Computed values

Crystal & Case & Functional & Remark & ΔBE(N 1s) relative to N bonded to 2 C in gaseous pyridine [eV] & Initial-state part of the N 1s shift (relative to N bonded to 2 C in gaseous pyridine) [eV] & Final-state (screening) part of the N 1s shift (relative to N bonded to 2 C in gaseous pyridine) [eV] \\
\hline
HfO₂(1̄11) (monoclinic, hydroxylated, 2.3 terminal OH + 2.3 bridging OH + 2.3 H₂O per nm²) & N atom (bonded to 2 C, and to Hf of the surface) of intact adsorbed pyridine, adsorbed at an areal density of 0.76/nm² & r²SCAN ΔSCF on r²SCAN+rVV10 geometries & not checked against measurements & 0.33 & 1.74 & -1.41 \\